Calculated properties

| Compound | Space group | System | Method | Result | experiment |
|---|---|---|---|---|---|
| Hf₄N₃ | R3m | - | r²SCAN | volume 13.2 A^3/atom | - |
| U₃O₇F | Amm2 | - | r2SCAN+U | magnetization M 0.00 μB/atom | - |
| Y₃MnNi₈ | R3m | - | r²SCAN | magnetization M 0.45 μB/atom | - |
| NaCa₃RuO₆ | R3̄c | gap: HSE06, wavelength: 193, thickness: 500 | an independent-particle absorption spectrum (r2SCAN, shifted to HSE06's gap) | calculated optical absorption edge minus bandgap 0.03 eV; index of refraction n for 193 nm light 2.27; birefringence (λ = 193 nm) 0.173 | - |
| GeSe₂ | I4̄2d | start: r²SCAN | GW (G₀W₀@r2SCAN) | calculated VBM–CBM gap 2.96 eV | GeSe2 (amorphous, glass): optical gap = 2.24 eV (approximate) |
| Nb₅In | Cmmm | - | r²SCAN | density 8.67 g/cm^3; energy above the convex hull of competing phases 8 meV per atom; crystal binding energy relative to isolated atoms 5.81 eV per atom; density of states at the Fermi level 0.78 per eV per atom | - |
| Bi12RuO20 | I23 | - | r2SCAN, without spin-orbit coupling, over all directions | electron band mass 1.01 m_0 | - |
| Mn₆AlSi (112) surface | P4/mmm | - | r²SCAN | surface energy per unit area 1.76 J/m^2 | - |